Calculations on a neutral P antisite on the Ga site (PGa) (site 4 of 6) in InGa6P3As4 (space group R3m) (relative to the pure elements, supercell of 42 atoms) with r²SCAN yield a defect formation energy of 2.93 eV. With LDA, we obtain for the (110) surface plane of Sc2FeAg (space group P4/mmm) (6.6 Å thick film) (remark: doubtful) a density of states within about 0.2 eV of the Fermi level of 1.071 states/eV per atom.